- rhombohedral PbZrO3 [R3c]: at 0 K, r2SCAN largest clamped Pockels coefficient r 14.13 pm/V, largest clamped n³r 175.5 pm/V, clamped n³r over the permittivity along the field in the best direction 4.71 pm/V
- Sr2SnSe3 [P-3m1]: at 0 K, the Pockels tensor largest clamped Pockels coefficient r 0.00 pm/V, largest clamped n³r over the permittivity along the field 0.00 pm/V, clamped n³r in the best direction 0.0 pm/V
- LiTlMg2Te3 [P3m1]: at 0 K, r2SCAN largest clamped Pockels coefficient r 8.22 pm/V, largest clamped n³r 112.6 pm/V, largest clamped n³r over the permittivity along the field 10.98 pm/V
- Ba2SiAs4 [I-42d]: at 0 K, r2SCAN largest clamped Pockels coefficient r 0.68 pm/V, largest clamped n³r 20.3 pm/V, clamped n³r over the permittivity along the field in the best direction 1.04 pm/V